Calculated properties

| Compound | Space group | System | Functional | Remark | Result |
|---|---|---|---|---|---|
| initially clean m-ZrO2(001) with 2.8 HBr/nm² adsorbed (rearranged structure) | - | lateral cell area of 1.07 nm² | r2SCAN+rVV10 | a rebuilt layer, which a real surface needn't reach; from a provisional projection | mean ICOHP of the intact O–Zr back bonds before modification, for surface O bonded to 1 H of the added atoms -6.40 eV; average O-Zr back-bond ICOHP after surface modification (unbroken bonds, surface O with 1 added H) -4.06 eV |
| cubic Si | Fd-3m | S interstitial at the perfect 60° dislocation, Burgers vector 1/2⟨110⟩, line along ⟨110⟩, glide plane (111), core structure: glide set, with a 5/7 ring and its core atoms paired along the line, one defect per 15.4 Å of line | HSE06 on r2SCAN geometries | the same calculation in r2SCAN missed its lab check | binding energy to the dislocation (positive = attractive) at a Fermi level 0.23 eV above the VBM 2.67 eV; binding energy to the dislocation (positive = attractive) at a Fermi level 0.73 eV above the VBM 2.67 eV |
| indium zinc oxide (amorphous, 1 In per 5 Zn) | - | O atom (neighbours Zn at 2.07 Å (which has 3 O), Zn at 2.11 Å (5 O), Zn at 2.11 Å (4 O), Zn at 2.14 Å (4 O), In at 2.24 Å (6 O); 2.58 Å from the defect) at an O vacancy (charge 0; the missing O was bonded to 4 Zn; nearest metals Zn at 1.7 Å, Zn at 1.7 Å, Zn at 1.8 Å, Zn at 2.4 Å and Zn at 3.2 Å) | HSE06 ΔSCF on r2SCAN geometries | not checked against measurements; a learned potential made the glass | ΔBE(O 1s) relative to the O mean in the defect-free film -0.18 eV |
| pyridine adsorbed on fluorinated rutile GeO2(110), with 5.6 terminal F and 5.6 bridging F per nm² | - | non-dissociative adsorption, θ = 0.93 nm⁻² | RPBE-D3//r2SCAN+rVV10 | not checked against measurements; the gap nearly closes, so it's sensitive to the cell and method; depends on the slab's thickness | ΔE_ads (negative means binding) -0.52 eV |
| hydroxylated hexagonal La2O3(0001) (10.0 OH/nm²) | - | C atom (in C7H12HfNO; bonded to H, 2 C and Hf; one of 5 alike) of the adsorbed product of the step O-Hf(C5H5)(NMe2)2* + H2O → O-Hf(C5H5)(NMe2)(OH)* + HNMe2 (earlier: HfCp(NMe2)3 binds at O-H and loses NMe2 as HNMe2), adsorption density 0.83 nm⁻² | PBEsol ΔSCF on r2SCAN+rVV10 geometries | its lab check passed, but had no case like this; one of several forms of this termination; the surface is metastable, as it has a lower form; the product may have lower forms; a little less sure, as it converged slowly | C 1s BE (vs. E_vac of the adsorbate-free surface, one-point calibration to experiment) 288.42 eV |
| tetragonal Al3Nb | I4/mmm | bound P–vacancy pair, with the vacancy on the Al site,, energetically preferred Al site, 8 Al and 4 Nb around P, vacancy creation energy counted, P supplied by P2 gas, removed Al transferred to its elemental reservoir | r2SCAN | not checked against measurements | energy of solution ΔE_sol (ZPE not included) -0.21 eV; ZPE-corrected solution energy -0.19 eV |
| hydroxylated m-HfO2(-111), OH_t = 2.3 nm⁻² and OH_br = 2.3 nm⁻² (t = terminal, br = bridging) | - | reaction O-H* + W(NtBu)2(NMe2)2 → O-W(NtBu)2(NMe2)* + HNMe2 (first ligand exchange), 1.31 nm² slab cell | r2SCAN+rVV10 | not checked against measurements | E_ads of the unreacted molecule (negative = bound) -2.05 eV; energy of the separated products relative to the separated reactants -0.87 eV; reaction energy at the most stable site found, from separated reactants to separated products -2.76 eV; reaction energy to the adsorbed product state, referenced to the separated reactants, before desorption -1.90 eV; product desorption energy 1.03 eV |
| an N vacancy with added O near the interface of Si3N4 on Si(001) | - | 0.3 Å into the amorphous Si3N4 from interface 1 | HSE06 | one site in one model; the defect moves or rebonds away from this site; this method missed its lab check | isotropic 29Si hyperfine parameter at the most spin-polarized atom in charge state 0 -385.8 MHz |
| otherwise clean GaSb(110) surface | - | reaction AsH2C(CH3)3(g) + CH3* → AsHC(CH3)3* + CH4(g) (exchange with a surface group; the molecule's H atom bonds to the surface group's C atom, and the rest of the molecule stays on the surface) at a surface Ga atom, H on an adjacent Sb, 1.58 nm² surface cell | ωB97M-V//r2SCAN+rVV10 | not checked against measurements | E_ads of the unreacted molecule (negative = bound) -1.10 eV; energy of the separated products relative to the separated reactants -0.90 eV; reaction energy to the adsorbed product state, referenced to the separated reactants, before desorption -1.16 eV; product desorption energy 0.26 eV |
| aqueous WO2(OH)-OWO2OH + HF2⁻ reaction (W–O cleavage, WO3 cluster model) | - | 6 additional explicit H₂O, etchant at 1 mol L⁻¹, path starting with binding of the new group at the metal center | r2SCAN-D4/SMD//B3LYP-D4 | this method missed its lab check; the metal has fewer neighbors than in many solids, so may react far more easily than its film; the metal may hold too few waters; ωB97M-V's barriers on metals are below measured ones; forms with a further bridge, which can be much lower, were left out | effective activation Gibbs energy at 25 °C (maximum rise above the lowest preceding minimum, reactants included) 53.9 kJ mol⁻¹; log10 of the pseudo-first-order Eyring rate constant per bond in s⁻¹ at 25 °C and 1 mol/L etchant 3.4 |
| SiH3CH3 on F-covered, Si-terminated TiSi2(111) (C54 phase, F coverage 15.4 nm⁻²) | - | simulation cell of 1.36 nm² in the surface plane | RPBE//rev-vdW-DF2 | the same calculation in rev-vdW-DF2 missed its lab check on clean surfaces; the surface itself rearranges; the layer rearranges into a lower form than its reference; the layer has a lower arrangement that the search missed; may include a further rebuilding of the surface | binding energy to the surface (negative if bound) 0.11 eV |
| CO2 adsorbed on Ni-terminated δ-Ni2Si(100) (axes b < a < c) precovered with 5.7 CO per nm² | - | simulation cell of 1.05 nm² in the surface plane | RPBE//rev-vdW-DF2 | the same calculation in rev-vdW-DF2 missed its lab check on clean surfaces; it binds differently on the clean surface | adsorption energy relative to that on the clean surface (positive = destabilized) -0.06 eV |
| HfS2(P-3m1):Cl_S 1.04%, 3.1×10²⁰ cm⁻³ | - | layered bulk, neutral dopants in a periodic supercell, undoped r2SCAN+rVV10 lattice parameters, without SOC | LAK on r2SCAN+rVV10 geometries | the same calculation in HSE06 missed its lab check | Drude effective mass of the dopant-free host with as many conduction electrons, modelled with rigid bands 0.700 mₑ; unscreened plasma energy E_p for an equal density of conduction electrons in the frozen band structure of the undoped crystal 0.782 eV |
| H3PO4 attack on a Si(GeH3)3-OH cluster representing SiGe with Si–O bond rupture in aqueous medium | - | explicit solvation by 3 extra waters, 1 molar etchant, direct channel, not via an adduct | r2SCAN-D4/SMD//B3LYP-D4 | this method missed its lab check | effective activation Gibbs energy at 25 °C (maximum rise above the lowest preceding minimum, reactants included) 70.1 kJ mol⁻¹; log10 of the pseudo-first-order Eyring rate constant per bond in s⁻¹ at 25 °C and 1 mol/L etchant 0.5 |
| indium gallium oxide (amorphous, 1 In per 2 Ga) | - | nearest metal to an H on metal at interstitial H (charge -1) | HSE06 ΔSCF on r2SCAN geometries | not checked against measurements; a learned potential made the glass; some sites include a lasting rearrangement of the glass; most sites probably have a lower form | 1σ of the Ga 2p CLS (N = 22 sites with Ga as that atom) 0.23 eV; 1σ of the In 3d CLS (N = 10 sites with In as that atom) 0.34 eV |
| 4H-SiC | P63mc | Sc on Si's site next to a vacancy of C, 4H polytype, charge -2, spin 1/2, on the hexagonal site of C and the quasi-cubic site of Si, about Cs symmetry, nucleus: C with 4 Si at 1.88 to 1.95 Å, 3.4 Å from the atom with the most spin, mean of 2 alike | HSE06 | - | A_iso(¹³C) 58.1 MHz; dipolar ¹³C hyperfine coupling constant T (A∥ = a_iso + 2T) 5.91 MHz; atomic spin population (Voronoi partitioning) 0.071 electrons; s-orbital spin population in the atom's PAW sphere 0.009 electrons; p contribution to the site's PAW-sphere spin magnetisation 0.032 electrons |